Calculated properties

When wurtzite-derived Zn2SbN3 is calculated with r2SCAN, the magnetic moment per atom is 0.00 Bohr magnetons per atom. We ran r2SCAN+rVV10 on Rb6HgS4 (P6_3mc) and found that its magnetic moment per atom is 0.00 Bohr magnetons per atom. We ran r2SCAN on BaTiTeO6 (P-31c) and found that its magnetic moment per atom is 0.00 Bohr magnetons per atom. We ran r2SCAN on LaRuGe (P4/nmm) and found that its magnetic moment per atom is 0.00 Bohr magnetons per atom. When YCuTeSe (P2_1/c) is calculated with r2SCAN+rVV10, the magnetic moment per atom is 0.00 Bohr magnetons per atom. When Cs2SnSb2S6 (P-3) is calculated with r2SCAN, the magnetic moment per atom is 0.00 Bohr magnetons per atom. When K2Zn4Mn2Si4O15 (Imm2) is calculated with HSE06, the magnetic moment per atom is 0.00 Bohr magnetons per atom. When Ca7Ag16MgSe16 (P-3m1) is calculated with r2SCANh, the magnetic moment per atom is 0.00 Bohr magnetons per atom. We ran r2SCAN on Hg-1212 (Ba2CaCu2HgO6) and found that its magnetic moment per atom is 0.00 Bohr magnetons per atom. We ran r2SCAN on MnCo4Ga5 (P4/mmm) and found that its magnetic moment per atom is 0.00 Bohr magnetons per atom. When Ru16Si15Te (Fm-3m) is calculated with r2SCAN, the magnetic moment per atom is 0.00 Bohr magnetons per atom. When ordered Mg0.75Zn0.25S (P-43m) is calculated with r2SCAN, the magnetic moment per atom is 0.00 Bohr magnetons per atom. When Li2PtGa (F-43m) is calculated with r2SCAN, the magnetic moment per atom is 0.00 Bohr magnetons per atom. When Ca2Mn2C2N (C2/m) is calculated with r2SCAN, the magnetic moment per atom is 0.00 Bohr magnetons per atom. We ran HSE06 on TiWO5 (C2/c) and found that its magnetic moment per atom is 0.00 Bohr magnetons per atom. When CaBi2Te4 (R-3m) is calculated with HSE06, the magnetic moment per atom is 0.00 Bohr magnetons per atom. When AgBi3Te5 (P3m1) is calculated with r2SCAN+rVV10, the magnetic moment per atom is 0.00 Bohr magnetons per atom. We ran r2SCAN+rVV10 on NiB12S11O54 (P1) (remark: the magnetic order is undecided) and found that its magnetic moment per atom is 0.03 Bohr magnetons per atom. We ran r2SCAN+U+rVV10 on Ni2Mn3O8 (C2/m) and found that its magnetic moment per atom is 0.38 Bohr magnetons per atom. When ordered CdTe0.2Se0.8 (I-4) is calculated with r2SCAN+rVV10, the magnetic moment per atom is 0.00 Bohr magnetons per atom. We ran r2SCAN+rVV10 on β-SnF2 (P212121) and found that its magnetic moment per atom is 0.00 Bohr magnetons per atom. We ran r2SCAN on Y3SnN2 (P6_3/mmc) and found that its magnetic moment per atom is 0.00 Bohr magnetons per atom. We ran r2SCAN+rVV10 on LaYbSe3 (Cmcm) and found that its magnetic moment per atom is 0.00 Bohr magnetons per atom. We ran r2SCAN+U on NiTeO3 (Pnma) and found that its magnetic moment per atom is 0.00 Bohr magnetons per atom.